Computed values

Compound; Symmetry; System; Method; Remark; Result
Cu₃Ge; P6₃/mmc; -; r2SCAN; -; "density of states within about 0.2 eV of the Fermi energy 0.251 states/eV per atom; energy per atom referenced to the Pm3̄m structure -18.58 meV atom⁻¹"
VWS₄; Amm2; cell parameters taken from NbWS₄; HSE06+D3(BJ); doubtful; "density of states within about 0.2 eV of the Fermi energy 0.057 states/eV per atom; spin polarization ratio near the Fermi energy 65.84 %; maximum atom-resolved spin moment 1.087 μ_B"
Hf4PtPd; P4/mmm; -2.4% uniaxial strain along [001]; LDA; -; density of states within about 0.2 eV of the Fermi energy 0.528 states/eV per atom
Cr2Mn3Al; P4/mmm; -; LDA; -; density of states within about 0.2 eV of the Fermi energy 0.709 states/eV per atom
ScAgCuCd; F4̄3m; -; BEEF-vdW; -; "density of states within about 0.2 eV of the Fermi energy 0.720 states/eV per atom; mean magnitude of the group velocity on the Fermi surface 4.606 10⁵ m/s"
TaZrN; P4/nmm; cell parameters taken from TaMoN; LDA; -; density of states within about 0.2 eV of the Fermi energy 0.629 states/eV per atom
Mo₂RuNi; I4/mmm; -; BLYP; -; "density of states within about 0.2 eV of the Fermi energy 0.614 states/eV per atom; mean magnitude of the group velocity on the Fermi surface 5.804 10⁵ m/s; energy per atom referenced to the P4/mmm structure 10.41 meV atom⁻¹"
Sc₂TiC₂; C2/c; -; HSE06; -; density of states within about 0.2 eV of the Fermi energy 0.199 states/eV per atom
YSc₃In₄; I4/mmm; -; optB88-vdW; -; density of states within about 0.2 eV of the Fermi energy 0.921 states/eV per atom
YNi4In; F-43m; -; r2SCAN; -; density of states within about 0.2 eV of the Fermi energy 0.678 states/eV per atom
MgSc2In; Fm-3m; -; PBEsol; -; "density of states within about 0.2 eV of the Fermi energy 0.848 states/eV per atom; mean magnitude of the group velocity on the Fermi surface 2.369 10⁵ m/s; Hill-averaged shear modulus GH 35.43 GPa; modulus of elasticity (Hill average) 90.15 GPa; c11 81.37 GPa; c12 58.24 GPa"
Co₃Si; P6₃/mmc; biaxial ε∥ = +2%, (101̄0) plane; LDA; -; "density of states within about 0.2 eV of the Fermi energy 1.166 states/eV per atom; energy difference ΔE with respect to the unstrained lattice 12.74 meV atom⁻¹; average in-plane stress (σxx + σyy)/2 (tensile > 0) 10.35 GPa"
CoPdNi₄; Cmmm; biaxial ε∥ = +2.25%, (001) plane; LDA; -; "density of states within about 0.2 eV of the Fermi energy 1.522 states/eV per atom; spin polarization ratio near the Fermi energy -79.08 %; maximum atom-resolved spin moment 1.808 μ_B"
Sc₃Zn; I4/mmm; -; LDA; -; "density of states within about 0.2 eV of the Fermi energy 1.521 states/eV per atom; mean magnitude of the group velocity on the Fermi surface 1.846 10⁵ m/s"
LaInSi2; P-3m1; -; PBEsol; -; density of states within about 0.2 eV of the Fermi energy 0.290 states/eV per atom
Heusler Co2MnSb; Fm-3m; -; LDA; -; "density of states within about 0.2 eV of the Fermi energy 1.066 states/eV per atom; mean magnitude of the group velocity on the Fermi surface 2.252 10⁵ m/s; spin polarization ratio near the Fermi energy -53.18 %; maximum atom-resolved spin moment 3.187 μ_B"
Re₅Ga; Cmmm; cell parameters taken from Mn₅Ga; LDA; -; density of states within about 0.2 eV of the Fermi energy 0.601 states/eV per atom
CaAg₂La; Fm3̄m; cell parameters taken from CaMg₂La; LDA; -; "density of states within about 0.2 eV of the Fermi energy 0.859 states/eV per atom; mean magnitude of the group velocity on the Fermi surface 4.115 10⁵ m/s"
ScTe; P63/mmc; -; LDA; -; density of states within about 0.2 eV of the Fermi energy 0.524 states/eV per atom
RhPtNiAl₃; P4mm; -; LDA; -; density of states within about 0.2 eV of the Fermi energy 0.340 states/eV per atom
GaAlO₂; R3̄m; -2.4% uniaxial deformation along [11̄00]; r2SCAN; -; "density of states within about 0.2 eV of the Fermi energy 0.007 states/eV per atom; energy difference ΔE with respect to the unstrained lattice 6.485 meV atom⁻¹; tension-positive uniaxial stress -8.515 GPa"
SrAg₂Si₂; I4/mmm; -; r2SCAN; -; "density of states within about 0.2 eV of the Fermi energy 0.286 states/eV per atom; direction-averaged Drude plasma frequency 5.369 eV; unscreened plasma energy in the basal plane 5.024 eV; intraband plasma frequency ωp (E ∥ c) 5.998 eV; product of resistivity and electron mean free path, averaged over directions 15.38 10⁻¹⁶ Ω m²; ρλ perpendicular to the c-axis 17.40 10⁻¹⁶ Ω m²"
Sc₂PdAg; P4/mmm; -; HSE06; -; "density of states within about 0.2 eV of the Fermi energy 0.574 states/eV per atom; mean magnitude of the group velocity on the Fermi surface 6.445 10⁵ m/s"
ZrTe₂; R3̄m; -2.4% uniaxial deformation along [112̄0]; HSE06+D3(BJ); -; "density of states within about 0.2 eV of the Fermi energy 0.223 states/eV per atom; mean magnitude of the group velocity on the Fermi surface 6.259 10⁵ m/s; energy difference ΔE with respect to the unstrained lattice 3.626 meV atom⁻¹; tension-positive uniaxial stress -1.592 GPa"
TaNi₂Si₂; I4/mmm; -; HSE06; -; "density of states within about 0.2 eV of the Fermi energy 0.261 states/eV per atom; Hill-averaged shear modulus GH 93.49 GPa; modulus of elasticity (Hill average) 245.7 GPa; c11 299.9 GPa; c12 178.7 GPa; c13 171.8 GPa"
Y₄LiZn; P4/mmm; -; LDA; -; density of states within about 0.2 eV of the Fermi energy 1.257 states/eV per atom
Zr3InC; Pm-3m; -; PBEsol; -; "density of states within about 0.2 eV of the Fermi energy 0.501 states/eV per atom; Hill-averaged shear modulus GH 82.06 GPa; modulus of elasticity (Hill average) 206.8 GPa; c11 282.7 GPa; c12 73.91 GPa; c44 69.80 GPa"
HfGaAl; P4/nmm; -; PBEsol; -; "density of states within about 0.2 eV of the Fermi energy 0.382 states/eV per atom; Hill-averaged shear modulus GH 53.54 GPa; modulus of elasticity (Hill average) 139.7 GPa; c11 191.7 GPa; c12 118.0 GPa; c13 51.92 GPa"
Ta₅Mo; P4/mmm; -; HSE12+SOC; -; density of states within about 0.2 eV of the Fermi energy 0.866 states/eV per atom
Ga₂Al₃; R3̄m; -; LDA; -; density of states within about 0.2 eV of the Fermi energy 0.411 states/eV per atom
W₃Mo₃Pt₂; P4̄m2; -; r2SCAN; -; density of states within about 0.2 eV of the Fermi energy 0.749 states/eV per atom
CaTiIr₂; P4/mmm; -; MS-PBEl; -; density of states within about 0.2 eV of the Fermi energy 0.385 states/eV per atom